Simulation summary

Task: estimate the r2SCAN+rVV10 result for tetrakis(dimethylamido)hafnium adsorbed on a full inhibitor layer of pyrrole (bound by pyrrole + OH* → C4H4N* + H2O; 3.3 per nm²), less one molecule per cell, on amorphous HfO2 with 6.7 OH per nm² (1.19 nm² cell) (remark: one patch of a glass that a learned potential made).
Answer: nearest-neighbour distance from the molecule's H to surface Hf 2.54 Å, precursor Hf height above the top non-hydrogen atom of the undisturbed layer -0.7 Å and q_Bader of the adsorbed molecule -0.02 e